{"compound": "SnSi5", "space_group": "C2/m", "method": "HSE06 hybrid DFT", "lowest q = 0 optical phonon frequency ν_opt (minus sign if imaginary) [cm-1]": 65.73}
{"compound": "InLiCs2F6", "space_group": "P-3m1", "method": "DFT (PBEsol)", "lowest q = 0 optical phonon frequency ν_opt (minus sign if imaginary) [cm-1]": 39.67, "average high-frequency dielectric constant": 2.307, "long-wavelength index of refraction (isotropic average)": 1.519, "linear birefringence (e-ray index minus o-ray index)": 0.013}
{"compound": "Hg4ZnS5", "space_group": "I-4m2", "system": "+1% uniaxial strain along [100]", "method": "PET-OMAD-S (machine-learned potential)", "lowest q = 0 optical phonon frequency ν_opt (minus sign if imaginary) [cm-1]": 15.27}
{"compound": "BiCdS2I", "space_group": "C2/m", "system": "in the unit cell of MgBiS2I", "method": "PET-OMat-S (machine-learned potential)", "lowest q = 0 optical phonon frequency ν_opt (minus sign if imaginary) [cm-1]": 27.31}
{"compound": "MgPbSSe", "space_group": "P-4m2", "system": "in the unit cell of CdMgSSe", "method": "DFT (PBEsol)", "lowest q = 0 optical phonon frequency ν_opt (minus sign if imaginary) [cm-1]": -87.17}
{"compound": "BiSn6Au3Sb2", "space_group": "C2/m", "system": "ε_[001] = -0.75%, uniaxial", "method": "DFT (PBEsol)", "lowest q = 0 optical phonon frequency ν_opt (minus sign if imaginary) [cm-1]": 33.07}
{"compound": "Bi4TeSe5", "space_group": "Cm", "method": "PET-MAD-S 1.6+D3(BJ) (machine-learned potential)", "lowest q = 0 optical phonon frequency ν_opt (minus sign if imaginary) [cm-1]": 38.10}
{"compound": "Cu2HgSiSe2Te2", "space_group": "Fmm2", "method": "r2SCAN meta-GGA", "lowest q = 0 optical phonon frequency ν_opt (minus sign if imaginary) [cm-1]": 23.16}
{"compound": "Ni4HgSb", "space_group": "C2/m", "method": "DFT (PBEsol)", "lowest q = 0 optical phonon frequency ν_opt (minus sign if imaginary) [cm-1]": -58.81}
{"compound": "Fe2LaGe2", "space_group": "I4/mmm", "system": "ε_[100] = +0.8%, uniaxial", "method": "DFT (PBEsol)", "lowest q = 0 optical phonon frequency ν_opt (minus sign if imaginary) [cm-1]": 117.0}
{"compound": "CoAsS", "space_group": "Pmn2_1", "system": "under +1.2% shear between [010] and [001]", "method": "r2SCAN meta-GGA", "lowest q = 0 optical phonon frequency ν_opt (minus sign if imaginary) [cm-1]": 161.6}
{"compound": "Ga3CuIn2O6", "space_group": "C2/m", "system": "-3% biaxial strain parallel to (001)", "method": "DFT (PBEsol)", "lowest q = 0 optical phonon frequency ν_opt (minus sign if imaginary) [cm-1]": 50.72}
{"compound": "Bi2O2S", "space_group": "P-3m1", "system": "+1% biaxial strain parallel to (0001)", "method": "AM05", "lowest q = 0 optical phonon frequency ν_opt (minus sign if imaginary) [cm-1]": 68.66}
{"compound": "Mo4S2Se5Te", "space_group": "P3m1", "system": "in the unit cell of Ti4S2Se5Te", "method": "r2SCAN+rVV10", "lowest q = 0 optical phonon frequency ν_opt (minus sign if imaginary) [cm-1]": 19.23}
{"compound": "AuPt2Zn", "space_group": "I-4m2", "system": "-3% biaxial strain in the (001) plane, other dimensions held", "method": "DFT (PBEsol)", "lowest q = 0 optical phonon frequency ν_opt (minus sign if imaginary) [cm-1]": 107.5}
{"compound": "SrLaPd2P2", "space_group": "P-3m1", "method": "DFT (PBEsol)", "lowest q = 0 optical phonon frequency ν_opt (minus sign if imaginary) [cm-1]": 86.15}
{"compound": "Zr3SSe5", "space_group": "P3m1", "system": "+2% biaxial strain parallel to (0001), zero out-of-plane strain", "method": "GFN1-xTB (tight binding)", "remark": "doubtful: it relaxed to a cell whose proportions differ from the given one's by over 8%", "lowest q = 0 optical phonon frequency ν_opt (minus sign if imaginary) [cm-1]": 17.33}
{"compound": "BiAu4Ca4Sb3", "space_group": "P-43m", "method": "r2SCAN meta-GGA", "lowest q = 0 optical phonon frequency ν_opt (minus sign if imaginary) [cm-1]": 50.53}
{"compound": "InCoSc2", "space_group": "P4/mmm", "system": "-1% biaxial strain parallel to (100)", "method": "PET-OMat-S (machine-learned potential)", "lowest q = 0 optical phonon frequency ν_opt (minus sign if imaginary) [cm-1]": 107.5}
{"compound": "InCd2Pt", "space_group": "P4/mmm", "method": "DFT (PBEsol)", "lowest q = 0 optical phonon frequency ν_opt (minus sign if imaginary) [cm-1]": 63.22, "phonon-induced electrical resistivity parallel to the basal plane at room temperature [μΩ cm]": 9.673, "phonon-limited resistivity along the c axis at room temperature [μΩ cm]": 10.40, "e-ph coupling constant": 0.434, "electron MFP at room temperature [nm]": 10.55}
{"compound": "YSrSi", "space_group": "I4/mmm", "method": "HSE06 hybrid DFT", "lowest q = 0 optical phonon frequency ν_opt (minus sign if imaginary) [cm-1]": 42.36}
{"compound": "AlGa2MgSr", "space_group": "I-4m2", "method": "DFT (PBEsol)", "lowest q = 0 optical phonon frequency ν_opt (minus sign if imaginary) [cm-1]": 103.9, "phonon-induced electrical resistivity parallel to the basal plane at room temperature [μΩ cm]": 13.08, "phonon-limited resistivity along the c axis at room temperature [μΩ cm]": 26.70, "e-ph coupling constant": 0.280, "electron MFP at room temperature [nm]": 13.71}
{"compound": "Mg6GeO8", "space_group": "Fm-3m", "system": "at a pressure of 12 GPa", "method": "r2SCAN meta-GGA", "lowest q = 0 optical phonon frequency ν_opt (minus sign if imaginary) [cm-1]": 235.7, "average lattice thermal conductivity at room temperature [W m-1 K-1]": 27.61, "isotropic average of the lattice thermal conductivity tensor at room temperature in the absence of isotopic disorder [W m-1 K-1]": 28.96}
{"compound": "AlIn5P6", "space_group": "P3m1", "system": "in the unit cell of In5AlAs6", "method": "DFT (PBEsol)", "lowest q = 0 optical phonon frequency ν_opt (minus sign if imaginary) [cm-1]": 36.00}